Calculated properties

B3 Cl3 N3 Sb1 (P2₁, no. 4) was studied in HSE06 with spin-orbit coupling, where its share of Rashba's pattern in the conduction edge's spins in HSE06 equals 1 %, its share of the conduction edge's spins on one axis in HSE06 equals 54 %, its overall share of the conduction edge's spins on one axis in HSE06 equals 54 %, its valley splitting of the valence edge in HSE06 equals 0.000 meV and its excess of the least direct gap over the band gap with spin-orbit coupling in HSE06 equals 0.02 eV. Al3 As4 K6 Na3 Sb2 (Ibam, no. 72) was studied in HSE06 with spin-orbit coupling, where its share of Rashba's pattern in the conduction edge's spins in HSE06 equals 0.00 %, its valley splitting of the valence edge in HSE06 equals 0.000 meV and its excess of the least direct gap over the band gap with spin-orbit coupling in HSE06 equals 0.09 eV.